[r2SCAN] AgIn5Zr6 (space group Cmmm, no. 65): optical reflectivity R at 450 nm = 45 %, optical reflectivity R at 550 nm = 44 %, optical reflectivity R at 633 nm = 46 %, optical reflectivity R at 650 nm = 47 %
[r2SCAN] Ge2Hf5Si2 (space group Cmce, no. 64): optical reflectivity R at 450 nm = 45 %, optical reflectivity R at 550 nm = 47 %, optical reflectivity R at 633 nm = 48 %, optical reflectivity R at 650 nm = 49 %